Simulation summary

Ge, platinum on a lattice site, uncharged by HSE06 hybrid DFT (remark: rough, as its electronic state depends on the k-points; rough, as an atom is too loosely held to be harmonic; the force constants are rough) => stretching force constant between Pt and Ge (the 4 nearest Ge) 8.0 eV/Å²